With LAK on r²SCAN+rVV10 geometries, we obtain for 2H-MoS2 (space group P63/mmc) with Ta replacing 2% of the Mo atoms (3.7×10²⁰ cm⁻³) (bulk layered crystal, periodic array of neutral dopants, at the undoped r2SCAN+rVV10 lattice, no spin-orbit coupling) (remark: not checked against measurements) a VBM shift upon doping, with host-core alignment of 0.045 eV, a band-unfolding weight of the VBM state of 97 %, a tantalum character of the valence band edge of 1.5 %, an energy shift of the bottom of the conduction band on doping, with the cores of the host atoms lined up of 0.018 eV, a fraction of spectral weight preserved at the conduction band edge of 98 % and a Ta-projected weight of the conduction-band edge of 0.2 %.
With HSE06, we obtain for an interstitial O2 molecule in a-InGaZnO of composition In:Ga:Zn = 4:1:1 (at a site beside a void where it rests at charge 0 as a triplet O2 molecule, with O bonded to no metal, and O bonded to In at 2.48 Å) (remark: a learned potential made the glass; not checked against measurements, and a related check on crystals missed; one site in one model; includes a lasting rearrangement of the glass) an effective U parameter (correlation energy) of 0.35 eV.
With PBEsol, we obtain for Sb-substituted wurtzite GaN (25% cation-site substitution) (stress-free, one quasi-random Ga36Sb12N48 cell, single domain) (remark: the same calculation in r2SCAN+rVV10 missed its lab check; the gap is narrow, which makes responses unsure; functionals disagree widely) a piezoelectric charge coefficient (d33) of -3.3 pm/V and a d33,f with in-plane substrate clamping, along c of -1.75 pm/V.
With HSE06-D3(BJ)//r²SCAN+rVV10, we obtain for the reaction [C7H18NO2Si]* + Ru(tmm)(CO)3 → [C7H18NO2Si]Ru(tmm)(CO)2* + CO (Ru(tmm)(CO)3 = tricarbonyl(trimethylenemethane)ruthenium) at a full inhibitor layer of (3-aminopropyl)triethoxysilane (bound by APTES + H* → SiC7H18NO2* + C2H6O; 1.4 per nm²), less one molecule per cell, on amorphous SiO2 with 4.1×10¹⁴ OH/cm² (1.45 nm² cell) (remark: not checked against measurements; an unconfirmed saddle; one patch of a glass that a learned potential made; the slab has a lower form) a TS energy relative to separated reactants of 1.63 eV and an activation energy from the adsorbed state of 2.51 eV.
Calculations on a C atom (bonded to H and 2 O, and to O of the surface) of intact adsorbed HCOOH on ZrO2(-111) (monoclinic, hydroxylated, bridging OH at 4.5 nm⁻²) (coverage 0.75 per nm²) with PBEsol ΔSCF on r²SCAN+rVV10 geometries (remark: its lab check passed, but had no case like this; at best metastable, as a reacted form is lower; a bond of the surface opens) yield a C 1s binding energy (referenced to the vacuum level of the adsorbate-free surface, calibrated to one measured line) of 293.56 eV.
Calculations on Sb-doped β-Ga2O3 (C2/m, 4.17% of Ga sites substituted, 1.6×10²¹ cm⁻³) (periodic array of neutral dopants, site beside 6 O, at the undoped r2SCAN lattice, second-lowest competing form, moved to the site beside 4 O, site symmetry m) with r2SCAN (remark: not checked against measurements) yield an energy relative to the preferred form with site symmetry m of 0.35 eV, an average bond length around Sb of 2.046 Å, a shortest bond length around Sb of 2.002 Å, a d_max(Sb–NN) of 2.132 Å and an off-site displacement of the antimony atom of 0.22 Å.
With r2SCAN, we obtain for an In atom (bonded to 5 O; 2.70 Å from the defect) at interstitial H (charge +1; as a hydroxyl; nearest metals Zn at 2.4 Å, In at 2.7 Å, In at 2.7 Å, In at 2.7 Å and Ga at 3.4 Å) in amorphous phase of In-Ga-Zn-O with 3:1:2 cation stoichiometry (remark: such values missed their lab check, which had only other elements; a learned potential made the glass) a ¹¹⁵In quadrupole coupling C_Q (eQV_zz/h) of 153 MHz and an EFG tensor asymmetry of 0.38.
Calculations on an O atom (bonded to 1 Ga and 2 Zn; 3.11 Å from the defect) at an O vacancy (charge 0; the missing O was bonded to 1 In and 3 Ga; nearest metals Ga at 1.4 Å, Ga at 1.5 Å, Ga at 2.4 Å, In at 2.4 Å and Ga at 3.2 Å) in amorphous In-Ga-Zn oxide (In:Ga:Zn = 1:3:2) with HSE06 on r²SCAN geometries (remark: such values missed their lab check; a learned potential made the glass) yield an oxygen-17 quadrupolar coupling C_Q of 2.10 MHz.
With ωB97X-D3(BJ), we obtain for gaseous ZrMeF2⁺ (singlet, cation of: difluoro(methyl)zirconium) a Zr-C internuclear distance of 2.126 Å, a distance between the central Zr atom and a coordinating F atom of 1.847 Å, a ∠C–Zr–F of 105 degrees and an angle between two Zr–F bonds of 112 degrees.
Calculations on initially unpassivated molybdenum (100) surface with chlorine adsorbed to an areal density of 20.2 atoms/nm² (0.79 nm² cell) with r²SCAN+rVV10 (remark: a rebuilt layer, which a real surface needn't reach; r2SCAN+rVV10's magnetism here may be an artefact) yield a back-bond scission count per cell of 22.
With ωB97M-V//ωB97X-D3(BJ), we obtain for the gas-phase oxidative addition Ir(acac)(CO)2 + Si2H6 → Ir(SiH3)2(acac)(CO)2 (acac: acetylacetonate) an Eckart tunnelling factor κ at 100 °C for the highest TS of 1, an Eckart tunnelling factor κ at 200 °C for the highest TS of 1, an Eckart tunnelling factor κ at 300 °C for the highest TS of 1 and an Eckart tunnelling factor κ at 400 °C for the highest TS of 1.
Calculations on the gas-phase reaction Ag(acac) + H2O → Ag(OH) + Hacac (acac: acetylacetonato) with r²SCAN-D4//PBE0-D3(BJ) (remark: not checked against measurements) yield a ΔrH(298 K) of 81.8 kJ/mol.